## Mo(110), with half a layer of O in threefold hollows (2×1), F atom (in C2F3O2; bonded to C; one of 3 alike) of reacted CF3COOH (split into C2F3O2 (on Mo) and H (on Mo)), coverage 0.89 per nm²
PBEsol ΔSCF on r2SCAN+rVV10 geometries results
remark: not checked against measurements; other products may be lower
F 1s CLS vs. C-bonded F in gas-phase CF3COOH (WF of the adsorbate-free surface added): -1.38 eV

## Ce-doped tetragonal HfO2 (P42/nmc) with 6.25% of the cation sites substituted, clamped to the polar phase's (111) plane at +3% biaxial strain, in its own lowest orientation, one quasi-random Hf30Ce2O64 cell
r²SCAN results
remark: not checked against measurements; the tetragonal cell is distorted, and is tetragonal only on average
min(a_pc, b_pc, c_pc): 5.115 Å
intermediate pseudocubic lattice constant: 5.151 Å
longest pseudocubic axis: 5.260 Å

## Si3N4, N primary knock-on atom (PKA), β-Si3N4 structure, off the threefold axes, bonded to 3 Si, 182-atom cell at 0 K, kicked along [0.1 -0.05 -0.05 1], 38° from pointing at a bonded neighbour, on a line that passes 1.1 Å from the Si atom 1.4 Å ahead, one trajectory after a recoil of 20.6 eV
r2SCAN molecular dynamics results
instantaneous KE of the primary recoil (t = 292.77 fs): 0.08 eV

## isolated Cd⁰–Hf⁰ atom pair, lowest electronic state found
scalar-relativistic r2SCAN results
HOMO energy at 0.9 Å: -4.15 eV
HOMO energy at 1 Å: -4.05 eV
HOMO energy at 1.1 Å: -3.96 eV
HOMO energy at 1.2 Å: -3.85 eV
HOMO energy at 1.3 Å: -4.67 eV
HOMO energy at 1.4 Å: -4.63 eV

## the gas-phase abstraction SiH(CH3)3 + O → SiH(CH2)(CH3)2 + OH
transition-state theory with Eckart tunneling on CCSD(T)//ωB97X-D3(BJ) results
remark: this method's rates of abstraction were about tenfold off measurements
log10 k at 100 °C (high-pressure limit, k in cm³ molecule⁻¹ s⁻¹): -15.6
log10 k at 200 °C (high-pressure limit, k in cm³ molecule⁻¹ s⁻¹): -14.9
log10 k at 300 °C (high-pressure limit, k in cm³ molecule⁻¹ s⁻¹): -14.3
log10 k at 400 °C (high-pressure limit, k in cm³ molecule⁻¹ s⁻¹): -13.9

## gaseous RuHCl2
r2SCAN-D4//PBE0-D3(BJ) results
broken-symmetry doublet–quartet energy difference, E(BS doublet) − E(quartet): 51.3 kJ/mol

## BuPO3H2 adsorbed on TiN(111), with a full layer of O in the places of the next N, coverage 0.68 per nm², intact
rev-vdW-DF2 results
remark: an idealized termination; at best metastable, as a reacted form is lower in r2SCAN+rVV10; a bond of the surface opens
shortest bond length between an O atom of the adsorbate and an Ti atom of the surface: 1.92 Å

## gas-phase ion-pair formation e⁻ + Zr(tBu)Cl3 → Zr(tBu)Cl2⁺ + Cl⁻ + e⁻
r2SCAN-D4//ωB97X-D3(BJ) results
remark: not checked against measurements
thermochemical threshold at 0 K: 8.03 eV

## isolated C⁰–Cs⁰ atom pair, lowest electronic state found, classical scattering by the repulsive part of the potential, by centre-of-mass energy
scalar-relativistic PBE0 results
remark: not checked against measurements
momentum-transport cross section for collisions at 100 eV: 3.14 Å²
momentum-transport cross section for collisions at 300 eV: 1.75 Å²
momentum-transport cross section for collisions at 1000 eV: 0.812 Å²
momentum-transport cross section for collisions at 3000 eV: 0.351 Å²

## reaction Sc(CH3C(CH2)CH3)Cp2* → ScCp2* + CH3C(CH2)CH3* on Al/Sc-terminated Al3Sc(111)
r2SCAN+rVV10//rev-vdW-DF2 results
remark: this method puts whole depositions too far uphill
energy of reaction with all species adsorbed separately: -0.60 eV

## first intermediate in the aqueous oxidation of the Si-Si bond of Si(SiH3)3-SiH3 (a cluster model of silicon) by HO2⁻, 3 further explicit waters, etchant at 1 mol/L, multistep oxidation; at this point: with the bond whole
ωB97M-V/SMD//B3LYP-D4 results
Si–Si(leaving group) Wiberg bond index: 0.93
net atomic charge of the silicon centre from intrinsic atomic orbitals: -0.20 e
leaving-silicon IAO charge: 0.55 e

## W in Im-3m, no. 229, Ir_W at the (112) CTB
r²SCAN results
Bader charge of Ir at the site nearest the fault plane: -1.29 e
d_NN(Ir), site closest to fault plane: 2.753 Å
Bader charge of Ir far from the fault: -1.32 e
shortest interatomic distance to Ir at a site far from the fault: 2.77 Å
relaxation volume Ω_rel in the bulk-like region distant from the fault: -1.4 Å^3

## TS2 (aqueous Si–Ge cleavage by OH⁻, Si(GeH3)(OH)2-GeH3 cluster model of SiGe), 3 further explicit waters, etchant at 1 mol/L, associative path; at this point: Si-Ge breaks
B3LYP-D4/C-PCM results
internuclear distance of the scissile Si–Ge bond to the leaving group: 2.901 Å
modulus of the imaginary frequency ω_i: 58 cm⁻¹

## the reaction NO* → N* + O* on Al-terminated Al3Ti(110)
harmonic transition-state theory on optB88-vdW//rev-vdW-DF2 results
remark: the same calculation in rev-vdW-DF2 missed its lab check on barriers
log10 k_fwd (s⁻¹) at 200 °C: 12.8
log10 k_fwd (s⁻¹) at 300 °C: 12.9
log10 k_fwd (s⁻¹) at 400 °C: 12.9
log10 of the reverse reaction rate per site in s⁻¹ at unit coverages and 300 °C: -18.8

## amorphous 10:1:1 indium-gallium-zinc oxide, O atom (neighbours In at 2.17 Å (which has 5 O), In at 2.18 Å (7 O), In at 2.23 Å (5 O), In at 2.32 Å (6 O); 2.79 Å from the defect) at an O vacancy holding one H (charge +1; as H on metal; the missing O was bonded to 3 In; nearest metals In at 2.1 Å, In at 2.2 Å, In at 2.3 Å, In at 3.5 Å and In at 3.8 Å)
r2SCAN ΔSCF results
remark: not checked against measurements; a learned potential made the glass; without the cell's charged background, about 0.2 eV higher per unit of positive charge
oxygen 1s core-level binding energy minus its mean value in the film without defects: 0.14 eV

## clean Ru(0001), (cyclopentadienyl)tris(dimethylamido)hafnium adsorbed on a full inhibitor layer of CF3COOH (bound by CF3COOH → C2O2F3* + ½ H2; 6.3 per nm²), less one molecule per cell,, 1.57 nm² cell
r2SCAN+rVV10 results
remark: not checked against measurements; the adsorbed precursor is ionized, so this holds only at about one per cell
molecular ΔE_ads (negative for binding): -0.93 eV

## SrRu2As2 in I4/mmm, no. 139, r2SCAN structure
LAK + Boltzmann transport with a constant mean free path results
remark: the same calculation in r2SCAN missed its lab check; the mean Hall coefficient's sign depends on the scattering that is assumed
low-field ordinary Hall constant at 295 K for a field applied along the a direction (positive if hole-like): 4.79 ×10⁻¹⁰ m³/C
ordinary part of the weak-field Hall coefficient at 295 K for H//c (R_H < 0 if electron-like): -5.43 ×10⁻¹⁰ m³/C
low-field ordinary Hall constant at 295 K, averaged over field directions (positive if hole-like): 1.38 ×10⁻¹⁰ m³/C

## hydrolytic cleavage of the silicon–oxygen bond of the SiO2 model compound Si(OSiH3)2(OH)-OSiH3 by H2O in an aqueous medium, 3 further explicit waters, in pure water, associative path
LC-ωPBE-D3(BJ)/SMD//B3LYP-D4 results
remark: this method missed its lab check
Gibbs free energy of activation ΔG‡ at 25 °C for the greatest climb from the reactants or any previously reached minimum: 82.1 kJ/mol
common logarithm of the transition-state theory (TST) rate per bond per second in pure water at 25 °C: -1.6

## gaseous SF4, name: sulfur tetrafluoride
CCSD(T)//ωB97X-D3(BJ) results
remark: not checked against measurements
IE_v: 12.87 eV
anion vertical electron detachment energy (VEDE): 4.09 eV

## second intermediate (INT2) in Si-N bond cleavage by H2F3⁻(aq) in silicon nitride represented by the cluster Si(NH2)3-N(SiH3)2, 3 further explicit waters, etchant at 1 mol/L, associative path; at this point: adduct
B3LYP-D4/C-PCM results
internuclear distance of the scissile Si–N bond to the leaving group: 1.881 Å
length of the new Si-F bond: 1.717 Å
angle θ between the newly formed bond and the bond to the leaving group (LG): 88 °

## amorphous SiO2 with 4.1 OH per nm², reaction [C2H3O2]* + MoO2Cl2 → Cl* + [C2H3O2]MoO2Cl at a full inhibitor layer of acetic acid (bound by AcOH + OH* → C2H3O2* + H2O; 3.4 per nm²), 1.45 nm² cell
rev-vdW-DF2//r2SCAN+rVV10 results
remark: not checked against measurements; one patch of a glass that a learned potential made; the by-product is still bonded; the slab has a lower form
relative energy of the intermediate still holding the byproduct (separated reactants = 0): 0.39 eV

## Si, interstitial Cd, net spin 0 μB at charge +2 and 1 μB at charge +1
r²SCAN results
remark: one charge is never the lowest (negative U); such values missed their lab check
reorganization energy in charge state +2, from the optimized geometry of charge state +1: 0.01 eV
Huang–Rhys factor for lattice relaxation after the charge-state change +1 → +2, evaluated in charge state +2: 0.30
effective phonon energy at charge +2, +2/+1 configuration coordinate: 32 meV
reorganization energy in charge state +1, from the optimized geometry of charge state +2: 0.01 eV
Huang–Rhys factor for lattice relaxation after the charge-state change +2 → +1, evaluated in charge state +1: 0.29
effective phonon energy at charge +1, +2/+1 configuration coordinate: 32 meV

## WS2 monolayer on a polar CuInP2Se6 monolayer, 2×2 on 1×1 cells, the polar layer strained to fit, the polar layer's dipole away from WS2, which lies on its side without the Cu
rev-vdW-DF2 results
remark: not checked against measurements
binding energy between the layers: 17.45 meV Å⁻²
vdW gap d_vdW (atomic plane to atomic plane): 3.350 Å
electric potential of the vacuum above relative to the vacuum below: -0.380 V

## gas-phase ligand exchange between IrF6 and SiH2I2 to form IrF5I and SiH2FI
r2SCAN-D4//ωB97X-D3(BJ) results
remark: not checked against measurements; one step's saddle wasn't found in DFT; strong spin-orbit coupling is left out
transition-state enthalpy at 298 K (relative to the separated reactants, quartet path, step 2 of 2): 7.0 kJ/mol